formula, space group, theory, E − E(P4/mmm) [meV atom⁻¹]
Pb₂SnHfO₆, "P4mm, no. 99", SevenNet-l3i5 (machine-learned potential), -13.00